HCOOH* → HCO* + OH* on Mo(110) precovered with 5.3 Cl atoms/nm², 1.12 nm² cell by harmonic transition-state theory on optB88-vdW//rev-vdW-DF2 (remark: the same calculation in rev-vdW-DF2 missed its lab check on clean surfaces' barriers; the layer rearranges into a higher form than its reference, and a lower one may exist) => log10 of the rate constant of the forward reaction in s⁻¹ at 200 °C 10.7, log10 of the rate constant of the forward reaction in s⁻¹ at 300 °C 11.2, log10 of the rate constant of the forward reaction in s⁻¹ at 400 °C 11.5, log10 of the reverse rate constant in s⁻¹ at 300 °C, per site at unit coverages -1.7
the reaction SiH2Cl2* → SiH2Cl* + Cl* on W(110) by harmonic transition-state theory on r2SCAN+rVV10//rev-vdW-DF2 (remark: the same calculation in rev-vdW-DF2 missed its lab check on barriers; it probably has a faster way to split) => log10 of the rate constant of the forward reaction in s⁻¹ at 200 °C 12.4, log10 of the rate constant of the forward reaction in s⁻¹ at 300 °C 12.5, log10 of the rate constant of the forward reaction in s⁻¹ at 400 °C 12.6, log10 of the reverse rate constant in s⁻¹ at 300 °C, per site at unit coverages 4.6, log10 of the reactive sticking coefficient at 300 °C 0.0
the reaction cyclo[C(CHC)CH(O)CHCCHCH]* → cyclo[C(CHC)CH(O)CHCCCH]* + H* on Ru(10-11) by harmonic transition-state theory on optB88-vdW//rev-vdW-DF2 (remark: the same calculation in rev-vdW-DF2 missed its lab check on barriers) => log10 of the rate constant of the forward reaction in s⁻¹ at 200 °C 6.6, log10 of the rate constant of the forward reaction in s⁻¹ at 300 °C 7.8, log10 of the rate constant of the forward reaction in s⁻¹ at 400 °C 8.6, log10 of the reverse rate constant in s⁻¹ at 300 °C, per site at unit coverages 7.2
reaction Ti(N(CH3)2)Cl2* → TiCl2* + N(CH3)2* on Si-terminated C54-TiSi2(111) by harmonic transition-state theory on r2SCAN+rVV10//rev-vdW-DF2 (remark: the same calculation in rev-vdW-DF2 missed its lab check on barriers) => log10 of the rate constant of the forward reaction in s⁻¹ at 200 °C 8.1, log10 of the rate constant of the forward reaction in s⁻¹ at 300 °C 8.8, log10 of the rate constant of the forward reaction in s⁻¹ at 400 °C 9.4, log10 of the reverse rate constant in s⁻¹ at 300 °C, per site at unit coverages 9.7
carbon-depositing step CH3C(C)CH* → CH3CCH* + C* on mixed aluminum/cobalt-terminated CoAl(110) by harmonic transition-state theory on rev-vdW-DF2 (remark: this method missed its lab check on barriers) => log10 of the rate constant of the forward reaction in s⁻¹ at 200 °C 5.8, log10 of the rate constant of the forward reaction in s⁻¹ at 300 °C 7.0, log10 of the rate constant of the forward reaction in s⁻¹ at 400 °C 7.9, log10 of the reverse rate constant in s⁻¹ at 300 °C, per site at unit coverages 2.4
carbon-depositing step CCN* → CN* + C* on mixed cobalt/silicon-terminated CoSi(100) by harmonic transition-state theory on rev-vdW-DF2 (remark: this method missed its lab check on barriers) => log10 of the rate constant of the forward reaction in s⁻¹ at 200 °C -4.0, log10 of the rate constant of the forward reaction in s⁻¹ at 300 °C -0.9, log10 of the rate constant of the forward reaction in s⁻¹ at 400 °C 1.3
reaction Mo((CH3)3CN)2N* → Mo((CH3)3CN)2* + N* on Mo/N-terminated β-Mo2N(001) by harmonic transition-state theory on RPBE//rev-vdW-DF2 (remark: the program warned about an electronic state) => log10 of the rate constant of the forward reaction in s⁻¹ at 200 °C 8.5, log10 of the rate constant of the forward reaction in s⁻¹ at 300 °C 9.4, log10 of the rate constant of the forward reaction in s⁻¹ at 400 °C 10.0, log10 of the reverse rate constant in s⁻¹ at 300 °C, per site at unit coverages 3.5
*AlHI2 → *AlI2 + *H on the Al/Ir-terminated IrAl(110) facet by harmonic transition-state theory on RPBE//rev-vdW-DF2 (remark: a bond is so stretched that an adsorbate may be little more than its pieces) => log10 of the rate constant of the forward reaction in s⁻¹ at 200 °C 11.7, log10 of the rate constant of the forward reaction in s⁻¹ at 300 °C 12.0, log10 of the rate constant of the forward reaction in s⁻¹ at 400 °C 12.2